PBEsol+U run on CaCuO2 in Cmmm finished: wavenumber of the highest-lying longitudinal polar phonon = 589 1/cm
r2SCAN meta-GGA run on TbBi2O4Br in P4/mmm finished: wavenumber of the highest-lying longitudinal polar phonon = 534 1/cm
r²SCAN+U and HSE06 run on MnAs2O6 in P-31m finished: wavenumber of the highest-lying longitudinal polar phonon = 778 1/cm
r2SCAN meta-GGA run on Si(SeO3)2 in P21/c finished: wavenumber of the highest-lying longitudinal polar phonon = 888 1/cm
r2SCAN meta-GGA run on Nd3CuSnS7 in P63 finished: wavenumber of the highest-lying longitudinal polar phonon = 394 1/cm
r²SCAN+rVV10 and HSE06 run on C5H4MnN2O5 in P21 finished: wavenumber of the highest-lying longitudinal polar phonon = 3509 1/cm
r²SCAN and PBEsol+U run on Sr2CuFeO3S in P4/nmm finished: wavenumber of the highest-lying longitudinal polar phonon = 663 1/cm
r²SCAN+U and HSE06 run on BaCoO2 in P3121 finished: wavenumber of the highest-lying longitudinal polar phonon = 630 1/cm
r2SCAN meta-GGA run on Na2Be2Si3O9 in Pnma finished: wavenumber of the highest-lying longitudinal polar phonon = 1163 1/cm
r2SCAN meta-GGA run on Ba2Pt3O8 in C2/m finished: wavenumber of the highest-lying longitudinal polar phonon = 639 1/cm
r2SCAN meta-GGA run on ordered Ba0.5Sr0.5CO3 in C2/c finished: wavenumber of the highest-lying longitudinal polar phonon = 1548 1/cm
r2SCAN meta-GGA run on AgScO2 in P63/mmc finished: wavenumber of the highest-lying longitudinal polar phonon = 689 1/cm
PBEsol+U run on ordered W0.5Mo0.5O2 in Cmmm finished: wavenumber of the highest-lying longitudinal polar phonon = 725 1/cm
r²SCAN and r²SCAN+rVV10 run on ordered Sn0.25Ge0.75S in Pm finished: wavenumber of the highest-lying longitudinal polar phonon = 334 1/cm
r2SCAN meta-GGA run on Ba3V2O8 in R-3m finished: wavenumber of the highest-lying longitudinal polar phonon = 935 1/cm
r2SCAN meta-GGA run on CaMgSc4S8 in R3m finished: wavenumber of the highest-lying longitudinal polar phonon = 412 1/cm
r²SCAN and r²SCAN+rVV10 run on Mg2CdTe3 in Cc finished: wavenumber of the highest-lying longitudinal polar phonon = 281 1/cm
r²SCAN and r²SCAN+rVV10 run on ordered MgTe0.5S0.5 in P3m1 finished: wavenumber of the highest-lying longitudinal polar phonon = 393 1/cm
r2SCAN meta-GGA run on Ca2H3Br in P-3m1 finished: wavenumber of the highest-lying longitudinal polar phonon = 1149 1/cm
r2SCAN meta-GGA run on Ca6AlN5 in P63/mcm finished: wavenumber of the highest-lying longitudinal polar phonon = 829 1/cm
r²SCAN+U and HSE06 run on Ni(VO)2(PO4)2 in P21/c finished: wavenumber of the highest-lying longitudinal polar phonon = 1239 1/cm
r²SCAN+U and HSE06 run on Bi2MnInO6 in P1 finished: wavenumber of the highest-lying longitudinal polar phonon = 662 1/cm
r2SCAN meta-GGA run on Y4Zr3O12 in P-1 finished: wavenumber of the highest-lying longitudinal polar phonon = 715 1/cm
r2SCAN meta-GGA run on Ca6TiO8 in Fm-3m finished: wavenumber of the highest-lying longitudinal polar phonon = 614 1/cm
r²SCAN+U and HSE06 run on BaV3O8 in P-1 finished: wavenumber of the highest-lying longitudinal polar phonon = 966 1/cm
r2SCAN meta-GGA run on cubic BaF2 in Fm-3m finished: wavenumber of the highest-lying longitudinal polar phonon = 340 1/cm; vs measured: zone-centre LO phonon 338 cm⁻¹ (fluorite, F1u mode, infrared)
r2SCAN meta-GGA run on Ca2ZnAsP in Cmc21 finished: wavenumber of the highest-lying longitudinal polar phonon = 331 1/cm
r2SCAN meta-GGA run on Mg3PdO2(BO3)2 in C2/m finished: wavenumber of the highest-lying longitudinal polar phonon = 1483 1/cm
r2SCAN meta-GGA run on KBaPO4 in Pnma finished: wavenumber of the highest-lying longitudinal polar phonon = 1099 1/cm
r2SCAN meta-GGA run on eulytine (Bi4Si3O12) finished: wavenumber of the highest-lying longitudinal polar phonon = 994 1/cm
r²SCAN and HSE06 run on NaCuF3 in P21/c finished: wavenumber of the highest-lying longitudinal polar phonon = 585 1/cm
r²SCAN and r²SCAN+rVV10 run on 4H-SnS2 finished: wavenumber of the highest-lying longitudinal polar phonon = 359 1/cm